Calculated properties

formula  symmetry  theory  E_above_hull [meV per atom]  cohesive energy per atom [eV atom⁻¹]  crystal density [g/cc]  ΔE$_{f}$ with SOC [eV atom⁻¹]
rhombohedral LaAuO$_{2}$  R-3m  r2SCAN  62  5.63  7.88  -2.362